First-principles data

Within DFT (PBEsol), an ordered alloy with tellurium at a site fraction x = 1/16 on the ruthenium sublattice of ruthenium in No. 194 (neutral Ru15Te cell of symmetry P-6m2) is found to have a mean lattice constant a (of the host's cell) of 2.712 Å and a mean lattice constant c (of the host's cell) of 4.302 Å.

Within DFT (PBEsol), an ordered alloy with boron at a site fraction x = 1/4 on the aluminum sublattice of aluminum nitride in No. 186 (wurtzite structure, neutral Al3BN4 cell of symmetry Cm, B fills whole (0001) planes) (remark: B has broken a bond, so the cell is no longer wurtzite) is found to have a mean lattice constant a (of the host's cell) of 3.112 Å, a mean lattice constant b (of the host's cell) of 2.878 Å, a mean lattice constant c (of the host's cell) of 4.873 Å, a mean cell angle β (of the host's cell) of 85.63 degrees and a mean cell angle γ (of the host's cell) of 117.54 degrees.